Simulation summary

Within HSE03, CrHf4N4 [No. 87] is found to have a computed band gap of 0.00 eV.
Within MVS, H4AlInCl10 [P1] is found to have a computed band gap of 4.65 eV.
Within LDA, Cl6NbRb [No. 148] is found to have a computed band gap of 2.20 eV.
BaSr2Y3Ag3In3 [Imm2] was studied in HSE06, where its computed band gap equals 0.00 eV.
BiCo2Cu2In2Sb [No. 6] was studied in HSE06, where its computed band gap equals 0.00 eV.
As4CuLiNa10 [No. 10] was studied in HSE06, where its computed band gap equals 0.77 eV.
Within HSE06+D3(BJ), a 2D sheet of ReS4Se2W2 [No. 8] (2-layer-thick film) is found to have a computed band gap of 0.00 eV.
Within HSE12s, the (110) surface plane of In4MgSr5 [No. 123] (thickness t = 5.7 Å) is found to have a computed band gap of 0.00 eV.
Within HISS+SOC, the (010) surface plane of Ag2Se3Si [No. 14] (thickness t = 3.4 Å) is found to have a computed band gap of 3.24 eV.
The (11-20) surface plane of CoCu2Ni [No. 187] (thickness t = 7.4 Å) was studied in r²SCAN, where its computed band gap equals 0.00 eV.
Within r2SCAN+D3(BJ)-ATM, the (110) surface plane of MgScY2 [No. 99] (thickness t = 12.4 Å) is found to have a computed band gap of 0.00 eV.
Ga4Al2PSb4As [P1] was studied in HSE06, where its computed band gap equals 1.04 eV.
Within HSE06, a (110) thin film of NbTi (~10 Å thick, outermost Nb replaced by Al) is found to have a computed band gap of 0.00 eV.
Within r2SCAN+rVV10, AlIn2PdPt2Zr3 [No. 38] is found to have a computed band gap of 0.00 eV.
Within HSE12s, Ga2IrZr [No. 63] is found to have a computed band gap of 0.00 eV.
The (110) surface plane of NbRh [No. 51] (thickness t = 6.5 Å) was studied in HSE06, where its computed band gap equals 0.00 eV. Experiment gives bulk NbRh (L1_0, P4/mmm) a band gap of 0 eV (a metal, no gap).